Computed values

| Formula | Case | Functional | Remark | Result |
|---|---|---|---|---|
| bare ruthenium (0001) substrate | band of the symmetric Ru-C stretch of CH bonded to two C and Ru (one mode per cell) at the reacting site after the step RuCp2 → C10H9Ru* + H* (RuCp2 dissociates at a C-H bond of a ring), in-plane cell area of 1.0 nm² | r2SCAN+rVV10 | not checked against measurements; the product may have lower forms | infrared intensity per cell for polarization perpendicular to the surface 2.0 km/mol |
| β-Si3N4(10-10) functionalized with NH2 at 4.5/nm² and NH at 4.5/nm² | band of the Si-N stretch of NH2 bonded to Si (mixed with the motion of the slab's own bonds; 6 modes per cell) at the reacting site before the step N-H* + HfCl4 → N-HfCl3* + HCl, in-plane cell area of 1.3 nm² | DFT-PBEsol | not checked against measurements; rough, from few k-points | infrared intensity per cell, sum of the two in-plane polarizations 67 km/mol |
| a-InGaZnO4 (6.9 OH/nm²) | band of the Ga-O stretch of OH bonded to Ga (the lower in wavenumber of 2 such; one mode per cell) at the reacting site before the step O-GaMe2* + H2O → O-GaMe(OH)* + CH4 (earlier: GaMe3 binds at O-H and loses Me as CH4), in-plane cell area of 1.2 nm² | DFT-PBEsol | not checked against measurements; one small patch, and a learned potential made the glass; noisy force constants; rough, from few k-points | infrared intensity per cell, sum of the two in-plane polarizations 14 km/mol |
| (101)-oriented alpha-cristobalite SiO2 with 4.9 Q3 Si-OH surface sites per nm² | band of the O-H stretch of weakly hydrogen-bonded OH bonded to Hf and Si (mixed with the O-H stretch of hydrogen-bonded OH bonded to Si; one mode per cell) at the reacting site after the step O-HfCl3* + Me2NNH2 → O-HfCl2(NHNMe2)* + HCl (earlier: HfCl4 binds at O-H and loses Cl as HCl), in-plane cell area of 1.6 nm² | r2SCAN+rVV10 | not checked against measurements; the product may have lower forms | infrared intensity per cell for polarization perpendicular to the surface 78 km/mol |
| OH-covered monoclinic HfO2(-111) (2.3 terminal OH nm⁻², 2.3 bridging OH nm⁻²) | band of the O-H stretch of OH bonded to Hf (one mode per cell) at the reacting site before the step O-H* + InMe3 → O-InMe2* + CH4, in-plane cell area of 1.3 nm² | rev-vdW-DF2 | not checked against measurements | infrared intensity per cell for polarization perpendicular to the surface 12 km/mol |
| silicon (100)-(2×1) surface with one OH group and one hydrogen atom per dimer and the groups lined up on one side of the row | band of the Mo-Cl stretch of Cl bonded to Mo (mixed with the skeletal bend at Mo bonded to Cl and three O; one mode per cell) at the reacting site before the step O-H* + O-MoO2Cl* → (O)2MoO2* + HCl (earlier: MoO2Cl2 binds at O-H and loses Cl as HCl), in-plane cell area of 1.2 nm² | DFT-PBEsol | not checked against measurements; another conformer than in r2SCAN+rVV10; rough, from few k-points | infrared intensity per cell, sum of the two in-plane polarizations 58 km/mol |
| bare iridium (111) substrate | band of the symmetric W-Cl stretch of Cl bonded to Ir and W (one mode per cell) at the reacting site after the step WCl5 → WCl4* + Cl*, in-plane cell area of 1.0 nm² | DFT-PBEsol | not checked against measurements; the product may have lower forms | infrared intensity per cell for polarization perpendicular to the surface 0.5 km/mol |
| hydroxylated monoclinic ZrO2(001), with 7.5 bridging OH per nm² | band of the O-H stretch of OH bonded to Hf and two Zr (one mode per cell) at the reacting site after the step O-H* + HfCl4 → O-HfCl3* + HCl, 1.1 nm² cell | DFT-PBEsol | not checked against measurements; the product may have lower forms; rough, from few k-points | infrared intensity per cell, sum of the two in-plane polarizations 250 km/mol |
| clean germanium (100) surface with p(2×2) dimer buckling | band of the C-H stretch of CH3 bonded to N (the higher in wavenumber of 2 such; 2 modes per cell) at the reacting site after the step SiMe3(NMe2) → SiMe3* + NMe2*, in-plane cell area of 1.3 nm² | rev-vdW-DF2 | not checked against measurements; the product may have lower forms | infrared intensity per cell for polarization perpendicular to the surface 39 km/mol |
| Mo(110) with 0.5 ML O in threefold hollows, (2×1) | band of the rock of NH2 bonded to Mo and N (mixed with the twist of NH2 bonded to Mo and N; bend of NH bonded to two Mo and N; one mode per cell) at the reacting site after the step N2H4 → NHNH2* + H* (N2H4 dissociates at a bond to H), in-plane cell area of 1.1 nm² | r2SCAN+rVV10 | not checked against measurements; the product may have lower forms | infrared intensity per cell for polarization perpendicular to the surface 0.0 km/mol |
| zinc-blende ZnS(110) slab bearing two intact H2S, one SH and one H for every three surface Zn atoms | band of the bend of SH bonded to Hf and Zn (the highest in wavenumber of 4 such; one mode per cell) at the reacting site after the step S-H* + HfCl4 → S-HfCl3* + HCl, in-plane cell area of 1.2 nm² | rev-vdW-DF2 | not checked against measurements; the product may have lower forms | infrared intensity per cell for polarization perpendicular to the surface 2.7 km/mol |
| hydroxylated α-Al2O3(0001), with 15.3 bridging OH per nm² | band of the bend of OH bonded to two Al (mixed with the symmetric N-C stretch of CH3 bonded to N; rock of CH3 bonded to N; the higher in wavenumber of 2 such; one mode per cell) at the reacting site before the step O-H* + O-SiMe2(NMe2)* → (O)2SiMe2* + HNMe2 (earlier: SiMe2(NMe2)2 binds at O-H and loses NMe2 as HNMe2), 1.4 nm² cell | rev-vdW-DF2 | not checked against measurements | infrared intensity per cell for polarization perpendicular to the surface 0.6 km/mol |
| hydroxylated h-La2O3(0001) (10.0 OH nm⁻²) | band of the O-H stretch of hydrogen-bonded OH bonded to two La (one mode per cell) at the reacting site before the step O-H* + HfCl4 → O-HfCl3* + HCl, in-plane cell area of 1.2 nm² | DFT-PBEsol | not checked against measurements; one of several forms of this termination; rough, from few k-points | infrared intensity per cell, sum of the two in-plane polarizations 420 km/mol |
| clean Si0.75Ge0.25(001)-2×1 | band of the bend of SiH bonded to Ge and two Si (2 modes per cell) at the reacting site after the step Si2H6(g) → Si2H5* + H* (at the two atoms of one dimer (bare Si and bare Si)), 2.4 nm² cell | r2SCAN+rVV10 | not checked against measurements; the product may have lower forms | infrared intensity per cell for polarization perpendicular to the surface 0.2 km/mol |
| bare Al(111) | band of the antisymmetric Mo-C stretch of C bonded to Mo and O (3 modes per cell) at the reacting site after the step Mo(CO)6 → Mo(CO)5* + CO*, 1.1 nm² cell | DFT-PBEsol | not checked against measurements; the product may have lower forms | infrared intensity per cell for polarization perpendicular to the surface 0.1 km/mol |